First-principles data

Task: estimate the r2SCAN+D4+SOC result for the cesium zinc fluoride Cs2ZnF4 (I4/mmm, #139) (remark: doubtful).
Answer: hole mass (harmonic mean over directions) 4.710 m_e

Q: What does PBEsol give for Sr3AsFBr2 (P4/mmm, #123)?
A: The hole mass (harmonic mean over directions) is 0.369 m_e, the shear modulus (Hill average) is 21.66 GPa, the Young's modulus (Hill average) is 53.62 GPa, the elastic constant C11 is 86.02 GPa and the elastic constant C12 is 12.06 GPa.

Task: estimate the PBEsol result for SrGeN2O8 (C2/m, #12) (remark: doubtful).
Answer: hole mass (harmonic mean over directions) 2.010 m_e

Task: estimate the EV93 result for CaGeF4 (Amm2, #38).
Answer: hole mass (harmonic mean over directions) 3.285 m_e